Computed values

| Compound | Space group | Functional | Result |
|---|---|---|---|
| C5H10N2O6 | P21, monoclinic | r²SCAN+rVV10 | average atomic basin volume of carbon from Bader analysis 5.6 Å³; average atomic basin volume of hydrogen from Bader analysis 3.4 Å³; average atomic basin volume of oxygen from Bader analysis 16.4 Å³; average atomic basin volume of nitrogen from Bader analysis 17.2 Å³ |
| YIr2PdB | P4/mmm | DFT (r2SCAN) | average atomic basin volume of yttrium from Bader analysis 13.2 Å³; average atomic basin volume of iridium from Bader analysis 19.7 Å³; average atomic basin volume of palladium from Bader analysis 16.7 Å³; average atomic basin volume of boron from Bader analysis 6.2 Å³ |
| Magnéli phase W10O29 | - | r²SCAN+U | average atomic basin volume of tungsten from Bader analysis 8.9 Å³; average atomic basin volume of oxygen from Bader analysis 14.8 Å³ |
| Fe2PdPt6 | C2/m, monoclinic | DFT (r2SCAN) | average atomic basin volume of iron from Bader analysis 9.8 Å³; average atomic basin volume of palladium from Bader analysis 14.3 Å³; average atomic basin volume of platinum from Bader analysis 16.4 Å³ |
| Mg8RhIr2 | Immm, orthorhombic | DFT (r2SCAN) | average atomic basin volume of magnesium from Bader analysis 6.5 Å³; average atomic basin volume of rhodium from Bader analysis 47.1 Å³; average atomic basin volume of iridium from Bader analysis 46.5 Å³ |
| Cm4VO4Se4 | C2/m, monoclinic | DFT (r2SCAN) | ⟨V_Bader⟩(Cm) 18.3 Å³; average atomic basin volume of vanadium from Bader analysis 9.0 Å³; average atomic basin volume of oxygen from Bader analysis 11.8 Å³; average atomic basin volume of selenium from Bader analysis 33.1 Å³ |
| La4PtN2Te2 | C2/m, monoclinic | r²SCAN+rVV10 | average atomic basin volume of lanthanum from Bader analysis 21.9 Å³; average atomic basin volume of platinum from Bader analysis 30.7 Å³; average atomic basin volume of nitrogen from Bader analysis 16.7 Å³; average atomic basin volume of tellurium from Bader analysis 43.4 Å³ |
| C6H8ClNO3 | P21/c, monoclinic | r²SCAN+rVV10 | average atomic basin volume of carbon from Bader analysis 9.5 Å³; average atomic basin volume of hydrogen from Bader analysis 4.0 Å³; average atomic basin volume of oxygen from Bader analysis 18.0 Å³; average atomic basin volume of nitrogen from Bader analysis 12.8 Å³; average atomic basin volume of chlorine from Bader analysis 34.1 Å³ |
| Rb2SrYbAs2 | P-4m2, tetragonal | r²SCAN+rVV10 | average atomic basin volume of rubidium from Bader analysis 33.9 Å³; average atomic basin volume of strontium from Bader analysis 21.0 Å³; average atomic basin volume of ytterbium from Bader analysis 21.8 Å³; average atomic basin volume of arsenic from Bader analysis 53.6 Å³ |
| Y4Ag3 | I4/mmm | DFT (r2SCAN) | average atomic basin volume of yttrium from Bader analysis 22.1 Å³; average atomic basin volume of silver from Bader analysis 28.8 Å³ |
| Mn2Si | Immm, orthorhombic | DFT (r2SCAN) | average atomic basin volume of manganese from Bader analysis 11.4 Å³; average atomic basin volume of silicon from Bader analysis 15.2 Å³ |
| Ce2TiWN6 | P21/c | DFT (r2SCAN) | average atomic basin volume of cerium from Bader analysis 15.7 Å³; average atomic basin volume of titanium from Bader analysis 7.2 Å³; average atomic basin volume of tungsten from Bader analysis 9.3 Å³; average atomic basin volume of nitrogen from Bader analysis 12.1 Å³ |
| Ni5PdS8 | F-43m, cubic | DFT (r2SCAN) | average atomic basin volume of nickel from Bader analysis 10.0 Å³; average atomic basin volume of palladium from Bader analysis 18.6 Å³; average atomic basin volume of sulfur from Bader analysis 18.5 Å³ |
| BaNiCuGa | R3m, rhombohedral | DFT (r2SCAN) | average atomic basin volume of barium from Bader analysis 29.7 Å³; average atomic basin volume of nickel from Bader analysis 18.2 Å³; average atomic basin volume of copper from Bader analysis 18.0 Å³; average atomic basin volume of gallium from Bader analysis 20.5 Å³ |
| Ni7P3 | R-3, rhombohedral | DFT (r2SCAN) | average atomic basin volume of nickel from Bader analysis 10.4 Å³; average atomic basin volume of phosphorus from Bader analysis 12.9 Å³ |
| PdGeTe4 | P2/m, monoclinic | r²SCAN+rVV10 | average atomic basin volume of palladium from Bader analysis 18.4 Å³; average atomic basin volume of germanium from Bader analysis 18.5 Å³; average atomic basin volume of tellurium from Bader analysis 29.1 Å³ |
| Ba2PdH6 | Cmce, orthorhombic | DFT (r2SCAN) | average atomic basin volume of barium from Bader analysis 26.2 Å³; average atomic basin volume of palladium from Bader analysis 20.7 Å³; average atomic basin volume of hydrogen from Bader analysis 9.4 Å³ |
| Cu8Au4Ga | Pmm2, orthorhombic | DFT (r2SCAN) | average atomic basin volume of copper from Bader analysis 11.7 Å³; average atomic basin volume of gold from Bader analysis 19.1 Å³; average atomic basin volume of gallium from Bader analysis 13.7 Å³ |
| ScRh2Sn | I4/mmm | DFT (r2SCAN) | average atomic basin volume of scandium from Bader analysis 9.8 Å³; average atomic basin volume of rhodium from Bader analysis 19.2 Å³; average atomic basin volume of tin from Bader analysis 17.2 Å³ |
| ReN2 | P21/c | DFT (r2SCAN) | average atomic basin volume of rhenium from Bader analysis 10.4 Å³; average atomic basin volume of nitrogen from Bader analysis 8.2 Å³ |
| LiLuCl4 | P2/c, monoclinic | r²SCAN+rVV10 | average atomic basin volume of lithium from Bader analysis 3.8 Å³; average atomic basin volume of lutetium from Bader analysis 13.3 Å³; average atomic basin volume of chlorine from Bader analysis 30.5 Å³ |
| CsMnGaF6 | Imma | r²SCAN+U | average atomic basin volume of cesium from Bader analysis 38.5 Å³; average atomic basin volume of manganese from Bader analysis 9.9 Å³; average atomic basin volume of gallium from Bader analysis 6.4 Å³; average atomic basin volume of fluorine from Bader analysis 15.0 Å³ |
| Co2RuInC | P4/mmm, tetragonal | DFT (r2SCAN) | average atomic basin volume of cobalt from Bader analysis 11.0 Å³; average atomic basin volume of ruthenium from Bader analysis 15.2 Å³; average atomic basin volume of indium from Bader analysis 15.1 Å³; average atomic basin volume of carbon from Bader analysis 8.2 Å³ |
| AcCrTeO6 | P312 | r²SCAN+U | average atomic basin volume of chromium from Bader analysis 7.8 Å³; average atomic basin volume of actinium from Bader analysis 22.6 Å³; average atomic basin volume of tellurium from Bader analysis 8.5 Å³; average atomic basin volume of oxygen from Bader analysis 14.6 Å³ |
| Cr2Pd5Pt5 | C2/m, monoclinic | DFT (r2SCAN) | average atomic basin volume of chromium from Bader analysis 9.8 Å³; average atomic basin volume of palladium from Bader analysis 14.6 Å³; average atomic basin volume of platinum from Bader analysis 17.1 Å³ |
| Mg2Ir5AlB2 | P4/mbm, tetragonal | DFT (r2SCAN) | average atomic basin volume of magnesium from Bader analysis 5.0 Å³; average atomic basin volume of iridium from Bader analysis 20.3 Å³; average atomic basin volume of aluminum from Bader analysis 4.4 Å³; average atomic basin volume of boron from Bader analysis 6.3 Å³ |
| W3O8 | Pbam, orthorhombic | r²SCAN+U | average atomic basin volume of tungsten from Bader analysis 9.6 Å³; average atomic basin volume of oxygen from Bader analysis 13.8 Å³ |
| Ba2Ag4AuGa3 | P-4m2, tetragonal | DFT (r2SCAN) | average atomic basin volume of barium from Bader analysis 26.7 Å³; average atomic basin volume of silver from Bader analysis 23.9 Å³; average atomic basin volume of gold from Bader analysis 26.1 Å³; average atomic basin volume of gallium from Bader analysis 20.9 Å³ |
| BaHfWN4 | P21/m, monoclinic | DFT (r2SCAN) | average atomic basin volume of barium from Bader analysis 26.8 Å³; average atomic basin volume of hafnium from Bader analysis 11.4 Å³; average atomic basin volume of tungsten from Bader analysis 11.8 Å³; average atomic basin volume of nitrogen from Bader analysis 17.0 Å³ |
| U2O2Te | I4/mmm, tetragonal | DFT (r2SCAN) | average atomic basin volume of uranium from Bader analysis 20.6 Å³; average atomic basin volume of oxygen from Bader analysis 12.3 Å³; average atomic basin volume of tellurium from Bader analysis 36.6 Å³ |
| SrNiPN | P4/nmm | DFT (r2SCAN) | average atomic basin volume of strontium from Bader analysis 16.6 Å³; average atomic basin volume of nickel from Bader analysis 12.3 Å³; average atomic basin volume of phosphorus from Bader analysis 13.4 Å³; average atomic basin volume of nitrogen from Bader analysis 17.1 Å³ |
| La4TeS3 | P63/mmc | r²SCAN+rVV10 | average atomic basin volume of lanthanum from Bader analysis 23.3 Å³; average atomic basin volume of tellurium from Bader analysis 40.6 Å³; average atomic basin volume of sulfur from Bader analysis 28.2 Å³ |